Simulation summary

LaRhIr$_2$Al$_4$ [R-3m] by r2SCAN meta-GGA → reflectance at 450 nm 50 %, reflectance at 550 nm 50 %, reflectance at 633 nm 48 %, reflectance at 650 nm 49 %
ErPt2 [Fd-3m] by r2SCAN meta-GGA → reflectance at 450 nm 65 %, reflectance at 550 nm 62 %, reflectance at 633 nm 49 %, reflectance at 650 nm 47 %
BaIr$_2$ [P6/mmm] by r2SCAN meta-GGA → reflectance at 450 nm 45 %, reflectance at 550 nm 47 %, reflectance at 633 nm 43 %, reflectance at 650 nm 42 %
SrSc$_2$Zn$_9$ [R-3m] by r2SCAN meta-GGA → reflectance at 450 nm 45 %, reflectance at 550 nm 45 %, reflectance at 633 nm 52 %, reflectance at 650 nm 56 %
HfNiPtGa [F-43m] by r2SCAN meta-GGA → reflectance at 450 nm 43 %, reflectance at 550 nm 45 %, reflectance at 633 nm 40 %, reflectance at 650 nm 39 %
Mg2Rh4GaGe [P4/mmm] by r2SCAN meta-GGA → reflectance at 450 nm 47 %, reflectance at 550 nm 49 %, reflectance at 633 nm 51 %, reflectance at 650 nm 52 %
Ba4RhO [Cmcm] by r2SCAN meta-GGA → reflectance at 450 nm 42 %, reflectance at 550 nm 41 %, reflectance at 633 nm 37 %, reflectance at 650 nm 38 %
CaPtAl$_3$ [Pnma] by r2SCAN meta-GGA → reflectance at 450 nm 48 %, reflectance at 550 nm 52 %, reflectance at 633 nm 54 %, reflectance at 650 nm 54 %
LaZn$_3$ [Cmcm] by r2SCAN meta-GGA → reflectance at 450 nm 64 %, reflectance at 550 nm 63 %, reflectance at 633 nm 62 %, reflectance at 650 nm 62 %
ScZrRuCu [F-43m] by r2SCAN meta-GGA → reflectance at 450 nm 44 %, reflectance at 550 nm 47 %, reflectance at 633 nm 53 %, reflectance at 650 nm 53 %
Ti$_3$Pt [Pm-3n] by r2SCAN meta-GGA → reflectance at 450 nm 51 %, reflectance at 550 nm 63 %, reflectance at 633 nm 67 %, reflectance at 650 nm 67 %
Sc$_5$SbS$_4$ [Immm] by r2SCAN meta-GGA → reflectance at 450 nm 23 %, reflectance at 550 nm 28 %, reflectance at 633 nm 36 %, reflectance at 650 nm 41 %